First-principles data

Compound, Functional, Remark, 0 K dissociation energy [eV]
gas-phase dissociation GaMe3(OH2)⁻ (in loosely held pieces) → GaMe2(OH2) + CH3⁻, ωB97M-V//ωB97X-D3(BJ), not checked against measurements; the ion is at best metastable; a dipole-bound anion wouldn't show in this basis, 3.06
gas-phase dissociation HfBr(NMe2)2⁻ → Hf(NMe2)2⁻ + Br, ωB97M-V//ωB97X-D3(BJ), not checked against measurements, 4.98
fragmentation of gaseous NF2Cl⁺ to NF2⁺ and a neutral Cl atom, ωB97M-V//ωB97X-D3(BJ), not checked against measurements, 1.87
the gas-phase dissociation InMe2(OH)⁻ → InMe2⁻ + OH, ωB97M-V//ωB97X-D3(BJ), not checked against measurements, 3.16
the gas-phase dissociation GeMe3(CH2Ph)⁺ → GeMe2(CH2Ph)⁺ + CH3, ωB97M-V//ωB97X-D3(BJ), not checked against measurements, 1.61
the gas-phase dissociation SiI(OMe)2⁻ → SiI(OMe) + OCH3⁻, ωB97M-V//ωB97X-D3(BJ), not checked against measurements, 3.79
gas-phase reaction InH(OH)2⁻ → InH(OH) + OH⁻, ωB97M-V//ωB97X-D3(BJ), not checked against measurements, 2.88
gas-phase dissociation SnMe2(tBu)⁺ → SnMe2 + tBu⁺, ωB97M-V//ωB97X-D3(BJ), not checked against measurements, 1.72
gas-phase fragmentation of the SeO(OH)⁻ anion to Se(OH)⁻ and atomic oxygen, ωB97M-V//ωB97X-D3(BJ), not checked against measurements, 3.75
the gas-phase dissociation BiH3⁺ (rearranged) → BiH2 + H⁺, ωB97M-V//ωB97X-D3(BJ), not checked against measurements, 7.62
gas-phase dissociation CoCl2(SMe2)⁻ → CoCl(SMe2) + Cl⁻, ωB97M-V//ωB97X-D3(BJ), not checked against measurements, 1.80
unimolecular decomposition WCl2Br3⁻ → Br⁻ + WCl2Br2 in vacuum, ωB97M-V//ωB97X-D3(BJ), not checked against measurements; far from the other functionals, 2.34
the gas-phase dissociation ZnH(OSiMe3)⁺ → Zn(OSiMe3) + H⁺, ωB97M-V//ωB97X-D3(BJ), not checked against measurements, 8.12
gas-phase dissociation SiF4(NHMe2)⁻ (in loosely held pieces) → SiF4⁻ + HNMe2, ωB97M-V//ωB97X-D3(BJ), not checked against measurements; the ion is at best metastable; a dipole-bound anion wouldn't show in this basis, 0.30
gas-phase fragmentation of the TaCl4(O2CH)⁻ anion to TaCl3(O2CH)⁻ and atomic chlorine, ωB97M-V//ωB97X-D3(BJ), not checked against measurements; a ground state's spin is unsure, 4.63
gas-phase dissociation SiMe2Br2⁻ → SiMe2Br⁻ + Br, ωB97M-V//ωB97X-D3(BJ), not checked against measurements, 2.67
gas-phase fragmentation of the W(CO)5⁻ anion to W(CO)4⁻ and neutral CO, ωB97M-V//ωB97X-D3(BJ), not checked against measurements, 2.04
gas-phase dissociation GeCl3(SMe)⁺ → GeCl2(SMe)⁺ + Cl, ωB97M-V//ωB97X-D3(BJ), not checked against measurements, 2.04
gas-phase dissociation SnMe(OMe)2⁺ → Sn(OMe)2⁺ (rearranged) + CH3, ωB97M-V//ωB97X-D3(BJ), not checked against measurements, 2.12
gas-phase dissociation SiF2(NMe2)⁺ → SiF(NMe2)⁺ + F, ωB97M-V//ωB97X-D3(BJ), not checked against measurements, 6.26
CCl⁻ → Cl⁻ + C (gas phase), ωB97M-V//ωB97X-D3(BJ), not checked against measurements, 1.76
gas-phase fragmentation of the Os(OH)⁻ anion to Os⁻ + OH, ωB97M-V//ωB97X-D3(BJ), not checked against measurements, 3.88
the gas-phase dissociation MoF5(NHtBu)⁻ → MoF4(NHtBu) + F⁻, ωB97M-V//ωB97X-D3(BJ), not checked against measurements, 3.40
gas-phase dissociation Zn(NEtMe)2⁻ → Zn(NEtMe)⁻ + NEtMe, ωB97M-V//ωB97X-D3(BJ), not checked against measurements; the ion is at best metastable, 1.53